CaMnGe3 (P63/mmc, hexagonal) | DFT-r2SCAN | mean interband ε2 from 800 to 2500 nm 24